Simulation summary

* Ba2LuBiO6 (R-3): r²SCAN net magnetization 0.00 Bohr magnetons per atom